Computed values

At the r2SCAN with HSE06 band edges level, the interface between NbAu2 and GaN(10-10) (remark: this method failed its lab check) shows an electron barrier of 0.70 eV and a hole barrier of 2.45 eV.
At the r2SCAN+rVV10 level, Pm-3m ZrRh3(100) on C2/c NdB3O6(10-1) shows a shortest distance across of 2.22 Å and an interface dipole of 0.90 eV.
According to r2SCAN+rVV10, NiAl(110) bonded to Ti-terminated 211 MAX-type Ti2SnC(0001) has a work of separation of 4.04 J/m², a work of adhesion (at most twice the metal's surface energy) of 4.00 J/m², a contact angle of 0 degrees and a spacing of 2.30 Å.
At the r2SCAN meta-GGA level, crystalline Cr3W in contact with amorphous Al2O3 (remark: a learned potential made the glass) shows a work function of the parted electrode of 4.784 eV and a unrelaxed work of separation of 2.443 J/m².
At the r2SCAN with HSE06 band edges level, PdGe on 3C-SiC(110) (remark: this method failed its lab check) shows an electron barrier of 0.76 eV and a hole barrier of 1.46 eV.
According to r2SCAN+rVV10 with HSE06 band edges, the ZrCoBi(100) (F-43m)/NaF(100) (Fm-3m) interface has a valence offset (film less substrate) of 5.05 eV and a conduction offset (film less substrate) of -2.49 eV.
According to r2SCAN+rVV10 with HSE06 band edges, the ZrSe2(0001) (P-3m1)/DyCl3(021) (Cmcm) interface (remark: 4f levels left out) has a valence offset (film less substrate) of 2.56 eV and a conduction offset (film less substrate) of -1.38 eV.
According to r2SCAN+rVV10 with HSE06 band edges, Fm-3m Rh(100) on P4/nmm SnO(001) (remark: this method failed a lab check: a barrier's change between two metals on one substrate) has an electron barrier of 0.21 eV and a hole barrier of 0.04 eV.